[DFT (r2SCAN)] amorphous Co₈₆B₁₄ (at.%) (remark: a learned potential made the glass): density = 8.555 g/cm³, mean coordination = 12.31, mean bond length = 2.433 Å, formation energy = 0.068 eV/atom
[a learned potential] amorphous Sr44Si37Al19 oxide: density = 3.487 g/cm³, number density = 66.785 atoms/nm³, mean coordination of the cations = 5.301